When cristobalite-type BAsO<sub>4</sub> ((110)-plane biaxial strain: -0.75%) is calculated with HSE06@PBE, the theoretical VBM–CBM gap is 6.51 eV.
When MgSe (zinc blende, F-43m) is measured, the band gap is 4.05 eV (300 K). We ran HSE06@PBE on NaCl-type MgSe and found that its theoretical VBM–CBM gap is 2.67 eV.